First-principles data

triclinic Au₁₃Cu₂ [P-1, #2]
functional: r2SCAN
V/N: 16.8 Å³ per atom

tetragonal Mg₂ZnBN₃ [I4/mmm, #139]
functional: MACE-MPA-0 (machine-learned potential)
V/N: 10.8 Å³ per atom

orthorhombic Sr₂In₃GaS₈ [P222, #16]
functional: HSE06
V/N: 25.8 Å³ per atom

monoclinic Zr₃S₂Se₃Te [Cm, #8]
functional: rev-vdW-DF2
V/N: 25.4 Å³ per atom